## Cu5AuAg2In6Sn2 (Fmm2, no. 42)
r2SCAN results
ΔE_mix vs. Pmm2 Au3AgIn3Sn and Pmm2 Cu3AgIn3Sn: 10.15 meV per atom